Calculated properties

At the HSE06 level, Mg3CdN2O (space group P4/mmm) shows a calculated smallest direct gap of 0.454 eV, a shear modulus (Hill average) of 61.48 GPa, a Young's modulus (Hill average) of 158.4 GPa, an elastic constant C11 of 269.3 GPa, an elastic constant C12 of 13.68 GPa and an elastic constant C13 of 61.31 GPa.

Experiment gives unstrained Bi2O3 (β, tetragonal, P-421c) a band gap of 2.58 eV. At the DSH level, Bi2O3 (space group P31c) ((0001) plane strained biaxially by -3.6%) shows a calculated smallest direct gap of 2.375 eV.

As measured, unstrained SnO2 (rutile, P42/mnm) has a band gap of 3.59 eV. At the GW (G₀W₀@r2SCAN) level, SnO2 (space group I4/m) (+1.12% shear deformation between [100] and [001]) shows a calculated smallest direct gap of 4.006 eV.

At the HSE06 level, ordered In0.75Ga0.25P0.25As0.75 (space group Cm) ((001) plane strained biaxially by +1%) shows a calculated smallest direct gap of 0.537 eV.